According to transition-state theory on ωB97M-V//r²SCAN+rVV10, TaCl5 adsorbed on a full inhibitor layer of (dimethylamino)trimethylsilane (bound by SiMe3(NMe2) + H* → SiC3H9* + C2H7N; 2.8 per nm²), less one molecule per cell, on OH-terminated amorphous SiO₂ (4.1 OH nm⁻²) (1.45 nm² cell) (remark: not checked against measurements; one patch of a glass that a learned potential made; the slab has a lower form; with estimated vibrations) has a Arrhenius activation energy of molecular desorption (400 °C) of 0.96 eV, a log10 of the rate constant of molecular desorption in s⁻¹ (250 °C) of 8.2, a log10 of the rate constant of molecular desorption in s⁻¹ (400 °C) of 10.3 and a log10 of the rate constant of molecular desorption in s⁻¹ (550 °C) of 11.6.